Simulation summary

DFT (PBEsol) predicts that Tl2ZrF6 in P-3m1 (+2% biaxial strain in the (0001) plane) has a theoretical smallest direct gap of 5.033 eV. SCAN gives RbCs2TeF in No. 123 a theoretical smallest direct gap of 2.361 eV. HSE06 hybrid DFT predicts that Ba3Hf2O7 in No. 139 has a theoretical smallest direct gap of 5.278 eV. DSH predicts that Ca4Bi2O in I4/mmm (+4.5% shear strain between [100] and [001]) has a theoretical smallest direct gap of 2.009 eV.